We ran PBEsol on PdNbTa(100) surface (space group P4/nmm) (6.5 Å thick film) and found that its γ_surf is 2.85 J/m2. We ran r2SCAN on RhIrTi2(001) surface (space group Cmcm) (6.4 Å thick film) and found that its γ_surf is 2.38 J/m2. When PtZr3N(110) surface (space group Cmcm) (12.8 Å thick film) is calculated with HSE06 (remark: doubtful: it includes the strain energy of another functional's geometry), the γ_surf is 2.12 J/m2. When BaSiSe3(001) surface (space group C2/m) (21.3 Å thick film) is calculated with rev-vdW-DF2 (remark: doubtful: it includes the strain energy of another functional's geometry), the γ_surf is 0.25 J/m2. We ran LDA on AlPt2Mn(110) surface (space group P4/mmm) (12.1 Å thick film) (remark: not the ground state; doubtful: it includes the strain energy of another functional's geometry) and found that its γ_surf is 2.15 J/m2. We ran MACE-MPA-0 (machine-learned potential) on NbTiGe2Si2(100) surface (space group C2) (6.4 Å thick film) and found that its γ_surf is 1.66 J/m2. When Ga2InB2P5(11-20) surface (space group R3m) (7.3 Å thick film) is calculated with r2SCAN, the γ_surf is 0.50 J/m2. We ran PET-MAD-S 1.6 (machine-learned potential) on SnRa2(111) surface (space group Fm-3m) (4.9 Å thick film) and found that its γ_surf is 0.29 J/m2. We ran HSEsol on Zr4Mg3(001) surface (space group I4/mmm) (16.9 Å thick film) (remark: doubtful: it includes the strain energy of another functional's geometry) and found that its γ_surf is 0.99 J/m2. We ran PET-OMat-S (machine-learned potential) on TiNaCs2Br6(110) surface (space group Fm-3m) (7.7 Å thick film) and found that its γ_surf is 0.13 J/m2. When Zn2IrGe(0001) surface (space group P6_3/mmc) (8.2 Å thick film) is calculated with r2SCAN+rVV10 (remark: doubtful: it includes the strain energy of another functional's geometry), the γ_surf is 1.40 J/m2. We ran r2SCAN+SOC on Heusler GaNi2Zr(110) surface (8.5 Å thick film) and found that its γ_surf is 1.66 J/m2. When In3Pd2Mg2(100) surface (space group C2/m) (9.1 Å thick film) is calculated with SevenNet-l3i5 (machine-learned potential), the γ_surf is 0.64 J/m2. When Zn5SSe2Te2(010) surface (space group Cm) (4.1 Å thick film) is calculated with r2SCAN+D3(BJ)-ATM+SOC (remark: doubtful: it includes the strain energy of another functional's geometry), the γ_surf is 0.38 J/m2. When Se (P3121) is measured, the mean surface energy is 0.291 J/m² (sessile drop). We ran PBEsol on a (111)-oriented surface of selenium (Se) (space group Pm-3m) (6.4 Å thick film) and found that its γ_surf is 0.79 J/m2. We ran BEEF-vdW on InNiRuZr(110) surface (space group F-43m) (6.7 Å thick film) (remark: doubtful: it includes the strain energy of another functional's geometry) and found that its γ_surf is 1.52 J/m2.